Li2MgPb in Fm-3m; DFT-r2SCAN; calculated bandgap 0.00 eV
Y6InAlN8 in P-42m; rVV10; calculated bandgap 0.65 eV
Ga2SeS in P-6m2, (0001) plane strained biaxially by -1.5%, remaining dimensions unchanged; HSE06@PBE; calculated bandgap 1.98 eV
BaSrTi2O6 in P4/mmm, +1.5% uniaxial strain along [001]; PBE0; calculated bandgap 3.82 eV; vs observed: Ba0.5Sr0.5TiO3 (alloy, Pm-3m): optical gap = 3.96 eV (film)